Computed values

Crystal  System  Functional  Remark  Defect relaxation volume for q = 0 [Å^3]  dE_f/dε for biaxial strain in the (001) plane, tension positive, q = 0 [meV/%]  Minimum ∂E$_{form}$/∂ε over orientations, uniaxial tension along [100] with lateral relaxation, charge state 0 [meV/%]  dE_f/dε for uniaxial stress ∥ [100] (ε > 0 in tension, q = 0, max. over orientations) [meV/%]
hafnon (HfSiO$_4$)  (N$_{O}$–N$_{O}$) defect complex, lowest-energy structure taken separately for each charge  DD-r²SCAN  not checked against measurements  1.6  37  -11  46